Q: What does r2SCAN+rVV10 with HSE06 band edges give for Ag(110) on a CuBr(110) substrate (remark: this method failed a lab check: a barrier's change between two metals on one substrate)?
A: The ΦBn is 1.23 eV and the ΦBp is 0.958 eV.

Q: What does r2SCAN give for Hf₃Al/amorphous HfO₂ (remark: a learned potential made the glass; this method failed a lab check: effective work function on HfO₂)?
A: The effective work function of the metal on the dielectric is 3.53 eV.

Task: estimate the r2SCAN+rVV10 result for F-43m ZnSe(110) on Pm-3m Mg3NF3(100).
Answer: work of separation 0.451 J/m2, minimum atom–atom distance between film and substrate 2.12 angstrom and dipole potential step across the interface 1.64 eV

Q: What does HSE06 + SOC give for the interface of GaAs₁₋ₓSbₓ (x = 0.75) with AlₓGa₁₋ₓSb (x = 0.4375), (001) orientation, at the in-plane lattice constant of In₀.₁₈₇₅Ga₀.₈₁₂₅Sb?
A: The conduction band step from GaAs₀.₂₅Sb₀.₇₅ to Al₀.₄₃₇₅Ga₀.₅₆₂₅Sb is 0.681 eV, the valence band step from Al₀.₄₃₇₅Ga₀.₅₆₂₅Sb to GaAs₀.₂₅Sb₀.₇₅ is 0.205 eV, the calculated band gap of GaAs₀.₂₅Sb₀.₇₅ is 0.146 eV and the calculated band gap of Al₀.₄₃₇₅Ga₀.₅₆₂₅Sb is 1.03 eV.

Task: estimate the r2SCAN+rVV10 result for Mg(0001)/ε-GaSe(0001).
Answer: minimum atom–atom distance between film and substrate 3.13 angstrom and dipole potential step across the interface -0.0886 eV

Q: What does r2SCAN+rVV10 with HSE06 band edges give for a HfGeTe₄(010)/GaAs(110) stack?
A: The valence band step from GaAs to HfGeTe₄ is 0.0125 eV and the conduction band step from GaAs to HfGeTe₄ is -0.641 eV.

Q: What does r2SCAN+rVV10 with HSE06 band edges give for C2/m Ni3Sn4(001) on Pm-3m SrTiO3(100) (remark: this method failed a lab check: a barrier's change between two metals on one substrate)?
A: The ΦBn is 0.278 eV and the ΦBp is 3.06 eV.

Q: What does HSE06 + SOC give for In0.5Al0.1875Ga0.3125P/Al0.8125Ga0.1875As0.25P0.75 on GaAs(001)?
A: The conduction band step from In₀.₅Al₀.₁₈₇₅Ga₀.₃₁₂₅P to Al₀.₈₁₂₅Ga₀.₁₈₇₅As₀.₂₅P₀.₇₅ is -0.378 eV, the valence band step from Al₀.₈₁₂₅Ga₀.₁₈₇₅As₀.₂₅P₀.₇₅ to In₀.₅Al₀.₁₈₇₅Ga₀.₃₁₂₅P is 0.0764 eV, the calculated band gap of In₀.₅Al₀.₁₈₇₅Ga₀.₃₁₂₅P is 2.16 eV and the calculated band gap of Al₀.₈₁₂₅Ga₀.₁₈₇₅As₀.₂₅P₀.₇₅ is 1.86 eV.

Q: What does r2SCAN+rVV10 with HSE06 band edges give for an Y₃GaO₆(110)/TiP₂S₆(110) stack?
A: The valence band step from TiP₂S₆ to Y₃GaO₆ is 0.518 eV and the conduction band step from TiP₂S₆ to Y₃GaO₆ is 3.63 eV.

Q: What does r2SCAN give for L21 Co₂FeSi(331) surface?
A: The specific surface energy is 2.60 J/m2.

Q: What does a dielectric-dependent hybrid + SOC give for LaGa0.5Sc0.5O3/BiGa0.5Sc0.5O3 on BiGa0.5Sc0.5O3(001)?
A: The valence band step from BiGa₀.₅Sc₀.₅O₃ to LaGa₀.₅Sc₀.₅O₃ is -1.02 eV, the calculated band gap of LaGa₀.₅Sc₀.₅O₃ is 6.60 eV and the calculated band gap of BiGa₀.₅Sc₀.₅O₃ is 3.28 eV.

Q: What does r2SCAN+rVV10 give for HfSe₃(001)/CuInS₂(110)?
A: The work of separation is 0.354 J/m2, the minimum atom–atom distance between film and substrate is 2.92 angstrom and the dipole potential step across the interface is -0.311 eV.